Simulation summary

formula	space group	case	theory	remark	highest-frequency Γ mode without LO–TO splitting [1/cm]
tetragonal Ta<sub>2</sub>Si	I4/mcm, tetragonal	under biaxial strain of -1.2% in the (110) plane	GGA-PBEsol	without LO-TO splitting	459